DFT results

Q: What does r²SCAN+rVV10 give for Ag3IrI2Cl6 (C2/m)?
A: The E_form is -0.56 eV atom⁻¹.

Task: estimate the r2SCAN result for V6WAl (Amm2).
Answer: plasma frequency 3.52 eV, √⟨v_F²⟩ 2.32 ×10⁵ m/s, product of electrical resistivity ρ and carrier mean free path λ 10.4 ×10⁻¹⁶ Ω m², lowest plasma frequency ω_p 2.83 eV, ħω_p (max) 4.29 eV and electrical resistivity times electron mean free path (ρ·λ) for transport along the best axis 7.16 ×10⁻¹⁶ Ω m²

Q: What does HSE06 give for Cd2ScSbO6 (R3)?
A: The calculated band gap is 3.64 eV.

Task: estimate the r2SCAN result for La3RuAl3Ge2 (P-62m).
Answer: (ρλ)_max (worst transport axis) 36.5 ×10⁻¹⁶ Ω m²

Q: What does HSE06 give for InNbF5 (Imma)?
A: The highest Nb on-site moment magnitude within atom-centered spheres is 0.46 μB.

Task: estimate the r²SCAN+rVV10 result for C14H16N2O8Zn (P-1).
Answer: EFG V_zz (N) 4.40 ×10²¹ V/m², EFG asymmetry (N) 0.20, magnitude of e²qQ/h at the N site 2.17 MHz, highest NQR transition frequency for N 1.74 MHz, EFG V_zz (Zn) 4.41 ×10²¹ V/m² and EFG asymmetry (Zn) 0.49

Task: estimate the r2SCAN result for Ba2Rh3Sn5 (Ibam).
Answer: (ρλ)_max (worst transport axis) 35.6 ×10⁻¹⁶ Ω m²

Q: What does r2SCAN give for WCr2Ni9 (P4/mmm)?
A: The DOS at E_F with SOC is 0.82 per eV per atom and the E_coh (SOC) is 4.62 eV atom⁻¹.

Task: estimate the r2SCAN result for bismuth magnesium titanate (P2_1/c).
Answer: energy separation ΔE to the next valence band 0.00 eV

Task: estimate the r2SCAN result for ZnGaAl14 (Amm2).
Answer: 3d orbital population per Zn atom (occupied states) 9.9, band center ε_3d − E_F of occupied Zn states -7.95 eV, 4s orbital population per Ga atom (occupied states) 1.2, band center ε_4s − E_F of occupied Ga states -5.99 eV, 4p orbital population per Ga atom (occupied states) 2.3 and band center ε_4p − E_F of occupied Ga states -4.39 eV

Q: What does r²SCAN+rVV10 give for Eu2SiTe2S2 (P2_1/m)?
A: The μ_0M_s is 0.87 T and the spin polarisation at the Fermi level is 84 %.

Q: What does r²SCAN+U give for CaLaFeO4 (I4mm)?
A: The E_above_hull is 61 meV/atom and the mass density is 5.43 g/cm³.

Q: What does r2SCAN give for Rb3CdSn4 (Pmmn)?
A: The (ρλ)_max (worst transport axis) is 279 ×10⁻¹⁶ Ω m².

Task: estimate the r2SCAN result for Y2TiIr4P3 (P-4m2).
Answer: DOS at E_F with SOC 0.59 per eV per atom and E_coh (SOC) 5.97 eV atom⁻¹

Q: What does r2SCAN give for Hf5Ru4In (P4/mmm)?
A: The E_form is -0.70 eV atom⁻¹.

Q: What does r2SCAN give for CsCl-type ErAu?
A: The elastic stiffness C11 is 150 GPa, the elastic stiffness C12 is 79.2 GPa and the elastic stiffness C44 is 38.7 GPa.

Q: What does r²SCAN+rVV10 give for ordered Ba0.8Sr0.2Te (I4/mmm)?
A: The energy separation ΔE to the next valence band is 0.00 eV.

Q: What does r²SCAN+rVV10 give for silver bismuth selenide (R-3m)?
A: The E_form is -0.18 eV atom⁻¹.
In the lab, AgBiSe2 (P-3m1) shows a formation enthalpy of -94.1 kJ/mol (298 K, EMF).

Q: What does r2SCAN give for RuTeSe (P2_13)?
A: The Pugh's ductility index (B/G) is 1.45, the longitudinal speed of sound is 5.43 km/s, the shear sound velocity is 3.26 km/s, the Debye velocity is 3.61 km/s, the characteristic Debye temperature Θ is 396 K and the minimal lattice thermal conductivity (k_min) is 0.90 W/mK.

Q: What does r²SCAN+U give for MnGaIrO6 (C2/c)?
A: The ΔE to next VB (same spin) is 0.07 eV.

Q: What does r²SCAN+rVV10 give for thallium cadmium triiodide (Pnma)?
A: The hydrostatic pressure coefficient of the energy gap is -133 meV/GPa, the calculated hydrostatic deformation potential of the gap (dE_g/dlnV) is 2.96 eV, the calculated direct-gap volume deformation potential a_V is 2.37 eV and the bulk modulus B is 22.3 GPa.

Task: estimate the r²SCAN+rVV10 result for La5Sb4S (I4/m).
Answer: La–S nearest-neighbor distance 3.10 Å and La–Sb nearest-neighbor distance 3.19 Å

Q: What does r2SCAN give for La2Pt4Ga3Sb (P-4m2)?
A: The 5d orbital population per La atom (occupied states) is 2.0, the band center ε_5d − E_F of occupied La states is -2.89 eV, the 4f orbital population per La atom (occupied states) is 0.2, the band center ε_4f − E_F of occupied La states is -2.14 eV, the 5d orbital population per Pt atom (occupied states) is 9.0 and the band center ε_5d − E_F of occupied Pt states is -3.68 eV.

Q: What does r2SCAN give for ordered MgGa0.5Al0.5 (P4/mmm)?
A: The 4s orbital population per Ga atom (occupied states) is 1.4, the band center ε_4s − E_F of occupied Ga states is -6.14 eV, the 4p orbital population per Ga atom (occupied states) is 2.9, the band center ε_4p − E_F of occupied Ga states is -3.05 eV, the 3p orbital population per Al atom (occupied states) is 2.7 and the band center ε_3p − E_F of occupied Al states is -3.23 eV.